DFT results

tetragonal ordered Mg₀.₅Zn₀.₅Se (space group P4̄m2), Ge_Se center, alloy with ordered site occupancies by DD-RSH-CAM (remark: this charge state isn't settled) => dNN(Ge–Se) at q = +4 2.53 angstrom, displacement of Ge from the lattice site in charge state +4 2.14 angstrom, dNN(Ge–Zn) at q = +2 2.40 angstrom, displacement of Ge from the lattice site in charge state +2 1.77 angstrom, dNN(Ge–Zn) at q = +1 2.69 angstrom, displacement of Ge from the lattice site in charge state +1 0.15 angstrom